The band of the symmetric Hf-Cl stretch of Cl bonded to Hf and In (mixed with the Hf-P stretch of P bonded to Hf and three In; one mode per cell) at the reacting site after the step HfCl4 → HfCl3* + Cl* on bare InP(110) (1.5 nm² cell) was studied in r2SCAN+rVV10 (remark: noisy force constants; the product may have lower forms), where its Cartesian force constant between the bond's two atoms (along the bond) equals 13.2 eV/Å² and its share of the named motion in the band equals 67 %.
The band of the symmetric C-H stretch of CH2 bonded to C and Zn (one mode per cell) at the reacting site after the step ZnEt2 → ZnEt* + Et* on bare iridium (111) substrate (1.0 nm² cell) was studied in r2SCAN+rVV10 (remark: noisy force constants; the product may have lower forms), where its Cartesian force constant between the bond's two atoms (along the bond) equals 29.6 eV/Å².